1. (2×2) oxygen-covered Ru(0001) surface (¼ ML in threefold hcp sites), reaction Ru(EtCp)2 → C14H17Ru* + H* (by C-H scission, on the surface's metal atoms; Ru(EtCp)2 = bis(ethylcyclopentadienyl)ruthenium) at a full inhibitor layer of aniline (bound by aniline → C6H6N* + ½ H2; 4.0 per nm²), cell footprint 1.76 nm², gas pressure set to 10 Pa: transition-state theory on optB88-vdW//r²SCAN+rVV10 (remark: not checked against measurements; assumes that the H is carried off; with estimated vibrations) log₁₀ of the net reaction rate per surface site (s⁻¹) at 150 °C, side reactions ignored -14.4, log₁₀ of the net reaction rate per surface site (s⁻¹) at 250 °C, side reactions ignored -11.7, log₁₀ of the net reaction rate per surface site (s⁻¹) at 350 °C, side reactions ignored -9.8
2. clean W(110) surface, reaction C6H9* + H2 → BuCCH + H* at a full inhibitor layer of 1-hexyne (bound by BuCCH → C6H9* + ½ H2; 5.4 per nm²), cell footprint 1.48 nm², gas pressure set to 10 Pa: transition-state theory on rev-vdW-DF2//r²SCAN+rVV10 (remark: r2SCAN+rVV10 missed its lab check on layers' densities and losses; a barrierless path may exist; a higher saddle may lie on the way; a lower path may exist; the loss may only thin the layer; the saddle may be that of another motion) log₁₀ of the net reaction rate per surface site (s⁻¹) at 150 °C, side reactions ignored -24.9, log₁₀ of the net reaction rate per surface site (s⁻¹) at 250 °C, side reactions ignored -16.4, log₁₀ of the net reaction rate per surface site (s⁻¹) at 350 °C, side reactions ignored -11.9, log₁₀ of the net reaction rate per surface site (s⁻¹) at 450 °C, side reactions ignored -9.0
3. bare Cu(111), reaction Si2Cl6 → Si(SiCl3)Cl2* + Cl* at a full inhibitor layer of aniline (bound by aniline → C6H6N* + ½ H2; 5.4 per nm²), 1.48 nm² cell, gas at 10 Pa: transition-state theory on r²SCAN+rVV10 (remark: not checked against measurements; a surface atom is drawn up, over an unknown barrier; from a constrained structure, not a true saddle; its electronic state is in doubt; the final products' energy is unknown; with estimated vibrations) log₁₀ of the net reaction rate per surface site (s⁻¹) at 250 °C, side reactions ignored -27.4, log₁₀ of the net reaction rate per surface site (s⁻¹) at 400 °C, side reactions ignored -21.3, log₁₀ of the net reaction rate per surface site (s⁻¹) at 550 °C, side reactions ignored -17.4
4. hydroxylated monoclinic ZrO2(-111), with 4.5 bridging OH per nm², carrying the product of O-H* + MoO2(acac)2 → O-MoO2(acac)* + Hacac, reaction MoO2(acac)* + H2 → (MoO2(acac)·H2)* (with its H-H bond parted), cell footprint 1.33 nm², gas pressure set to 10 Pa: transition-state theory on rev-vdW-DF2//r²SCAN+rVV10 (remark: not checked against measurements; a lower path may exist; its electronic state is in doubt; the product can fall back, so it assumes a further step that takes 1 s; with estimated vibrations) log₁₀ of the net reaction rate per surface site (s⁻¹) at 150 °C, side reactions ignored -18.4, log₁₀ of the net reaction rate per surface site (s⁻¹) at 250 °C, side reactions ignored -14.7, log₁₀ of the net reaction rate per surface site (s⁻¹) at 350 °C, side reactions ignored -14.0, log₁₀ of the net reaction rate per surface site (s⁻¹) at 450 °C, side reactions ignored -13.6
5. amorphous Si3N4 with 4.3 NH2 and 4.3 NH per nm², carrying the product of N-H* + Ru(dmpd)2 → N-Ru(dmpd)* + Hdmpd, reaction Ru(dmpd)* + H2 → RuH(dmpd)* + H* (with that H on an atom that held the fragment), 1.16 nm² cell, gas at 10 Pa: transition-state theory on HSE06-D3(BJ)//r²SCAN+rVV10 (remark: not checked against measurements; its edge-sharing tetrahedra may be unusually reactive; one patch of a glass that a learned potential made; the precursor's own reaction is doubtful; the product can fall back, so it assumes a further step that takes 1 s; the slab has a lower form) log₁₀ of the net reaction rate per surface site (s⁻¹) at 150 °C, side reactions ignored -7.1, log₁₀ of the net reaction rate per surface site (s⁻¹) at 250 °C, side reactions ignored -7.8, log₁₀ of the net reaction rate per surface site (s⁻¹) at 350 °C, side reactions ignored -8.3, log₁₀ of the net reaction rate per surface site (s⁻¹) at 450 °C, side reactions ignored -8.6
6. amorphous HfO<sub>2</sub> with 6.7×10¹⁴ OH/cm², reaction [C2H5O]* + Hf(NEtMe)4 → NEtMe* + [C2H5O]Hf(NEtMe)3 (Hf(NEtMe)4 = tetrakis(ethylmethylamido)hafnium) at a full inhibitor layer of ethanol (bound by EtOH + OH* → C2H5O* + H2O; 5.9 per nm²), cell footprint 1.19 nm², gas pressure set to 10 Pa: transition-state theory on optB88-vdW//r²SCAN+rVV10 (remark: not checked against measurements; crowded by its periodic images; from a constrained structure, not a true saddle; one patch of a glass that a learned potential made; with estimated vibrations) log₁₀ of the net reaction rate per surface site (s⁻¹) at 150 °C, side reactions ignored -28.1, log₁₀ of the net reaction rate per surface site (s⁻¹) at 250 °C, side reactions ignored -24.1, log₁₀ of the net reaction rate per surface site (s⁻¹) at 350 °C, side reactions ignored -21.4
7. methylated amorphous SiO2 (a model of SiOCH), with 2.8 Si-CH3 and 1.4 OH per nm², reaction [C2H3O2]* + Ru(C6H6)(chd) → [C2H3O2]Ru(C6H6)* + chd (Ru(C6H6)(chd) = (benzene)(1,3-cyclohexadiene)ruthenium) at a full inhibitor layer of acetic acid (bound by AcOH + OH* → C2H3O2* + H2O; 0.7 per nm²), 1.45 nm² cell, gas at 10 Pa: transition-state theory on optB88-vdW//r²SCAN+rVV10 (remark: not checked against measurements; from a constrained structure, not a true saddle; one patch of a glass that a learned potential made; the products lie above the transition state; the separated products may be too high; the slab may have a lower form; with estimated vibrations) log₁₀ of the net reaction rate per surface site (s⁻¹) at 150 °C, side reactions ignored -30.6, log₁₀ of the net reaction rate per surface site (s⁻¹) at 250 °C, side reactions ignored -24.1, log₁₀ of the net reaction rate per surface site (s⁻¹) at 350 °C, side reactions ignored -20.1
8. amorphous Al<sub>2</sub>O<sub>3</sub> with 7.2×10¹⁴ OH/cm², reaction MoCl5 → MoCl4* + Cl* at a full inhibitor layer of phenylphosphonic acid (bound by PhPO3H2 + OH* → PC6H6O3* + H2O; 3.6 per nm²), less one molecule per cell,, cell footprint 1.11 nm², gas pressure set to 10 Pa: transition-state theory on r²SCAN+rVV10 (remark: not checked against measurements; an unconfirmed saddle; one patch of a glass that a learned potential made; the product can fall back, so it assumes a further step that takes 1 s; the reference layer relaxed to a lower form; the slab has a lower form; with estimated vibrations) log₁₀ of the net reaction rate per surface site (s⁻¹) at 250 °C, side reactions ignored -20.8, log₁₀ of the net reaction rate per surface site (s⁻¹) at 400 °C, side reactions ignored -19.3, log₁₀ of the net reaction rate per surface site (s⁻¹) at 550 °C, side reactions ignored -18.3